[SevenNet-0 (machine-learned potential)] monoclinic Ga₆PAs₅ (C2, no. 5), ε = +3% along [100], all other strain components zero: total energy per atom referenced to zero strain = 6.234 meV per atom, tension-positive uniaxial stress = 2.809 GPa
[DFT-r2SCAN] monoclinic CuNb₁₃O₃₃ (C2/m, no. 12), +4.5% isotropic strain within the (100) plane: total energy per atom referenced to zero strain = 46.66 meV per atom, mean biaxial stress (tension positive) = 10.64 GPa
[DFT-r2SCAN] orthorhombic ordered AgGe₀.₅Si₀.₅Te₂ (Fmm2, no. 42), uniaxial [001] strain of -2%: total energy per atom referenced to zero strain = 1.026 meV per atom, tension-positive uniaxial stress = -0.504 GPa
[PET-OMat-S (machine-learned potential)] rhombohedral IrCo₄Ni₂ (R3m, no. 160), -3% isotropic strain within the (0001) plane: total energy per atom referenced to zero strain = 33.60 meV per atom, mean biaxial stress (tension positive) = -16.61 GPa
[MACE-MPA-0 (machine-learned potential)] Pt2Si (P-62m), +1.5% shear strain between [1-100] and [11-20]: total energy per atom referenced to zero strain = -0.020 meV per atom, shear stress = -0.009 GPa
[rVV10] triclinic C₆H₁₁NO₂ (P-1, no. 2), ε = +1.5% along [010], all other strain components zero: total energy per atom referenced to zero strain = 0.051 meV per atom
[DFT-PBEsol] orthorhombic H₄Hg₂N₂BrCl (Pmm2, no. 25), +1.2% isotropic strain within the (001) plane: total energy per atom referenced to zero strain = 0.570 meV per atom, mean biaxial stress (tension positive) = 0.597 GPa
[DFT-r2SCAN] Cu2Al9 (P21/c), +4.5% shear strain between [010] and [100] (remark: doubtful): total energy per atom referenced to zero strain = 2.963 meV per atom
[EAM (force field)] tetragonal Ag₅Au₂ (I4/mmm, no. 139), -2% isotropic strain within the (100) plane: total energy per atom referenced to zero strain = 6.896 meV per atom, mean biaxial stress (tension positive) = -3.275 GPa
[DFT-r2SCAN] monoclinic Ba₆Se₄S (C2/m, no. 12), +2% isotropic strain within the (100) plane: total energy per atom referenced to zero strain = 5.043 meV per atom, mean biaxial stress (tension positive) = 1.072 GPa
[r2SCAN+rVV10] graphite (C) (P63/mmc), +1.5% uniaxial strain along [1-100], other dimensions held: total energy per atom referenced to zero strain = 6.467 meV per atom, tension-positive uniaxial stress = 16.03 GPa
[CHGNet 0.3.0 (machine-learned potential)] Fe5Co2Pt (R3m), +3% biaxial strain in the (0001) plane: total energy per atom referenced to zero strain = 15.80 meV per atom, mean biaxial stress (tension positive) = 6.682 GPa
[CHGNet 0.3.0 (machine-learned potential)] C40 TaSi2 (P6422), +1.5% biaxial strain in the (0001) plane: total energy per atom referenced to zero strain = 3.064 meV per atom, mean biaxial stress (tension positive) = 2.316 GPa
[mBEEF] rhombohedral ordered Cd₀.₅Hg₀.₅S (R3m, no. 160), -0.75% isotropic strain within the (10-10) plane: total energy per atom referenced to zero strain = 0.951 meV per atom, mean biaxial stress (tension positive) = -0.616 GPa
[DFT-PBEsol] trigonal Hg₅ZnS₂Te₄ (P3m1, no. 156), uniaxial [1-100] strain of +2%: total energy per atom referenced to zero strain = 1.403 meV per atom, tension-positive uniaxial stress = 0.811 GPa
[r2SCAN+D4] delafossite LaCuO₂, (10-10)-plane biaxial strain: +1.6%, cell clamped out of plane: total energy per atom referenced to zero strain = 7.325 meV per atom, mean biaxial stress (tension positive) = 3.951 GPa